Calculated properties

| compound | theory | remark | thermochemical threshold at 0 K [eV] |
|---|---|---|---|
| RhO⁺ + Cl + 2e⁻ channel in electron ionization of gaseous RhOCl | ωB97M-V//ωB97X-D3(BJ) | not checked against measurements | 11.82 |